Calculated properties

According to r2SCAN+rVV10, the reaction O-GaEt2* + H2O2 → O-GaEt(OOH)* + C2H6 (co-reactant's ligand exchange; following O-H* + GaEt3 → O-GaEt2* + C2H6; the grafted Ga is bonded to one O and one OH of the surface) on hydroxylated α-cristobalite SiO2(101) (single silanols, 4.9 OH/nm²) (simulation cell of area 1.63 nm²) (remark: not checked against measurements; includes a rearrangement of the surface) has an adsorption energy prior to reaction (negative values indicate binding) of -0.88 eV.
According to PBEsol ΔSCF on r2SCAN+rVV10 geometries, a surface Ga atom (bonded to 4 O, and to O of the adsorbate; 1.9 Å below the adsorbate-free surface's top heavy atom) beside reacted atomic O (turned into HO2 (with OH from the slab, on Ga)) on (010) β-Ga2O3 hydroxylated to 5.8 bridging and 5.8 terminal OH/nm² (coverage = 0.73/nm2) (remark: its lab check passed, but had no case like this; other products may be lower) has a Ga 2p3/2 CLS relative to the substrate component of 0.09 eV.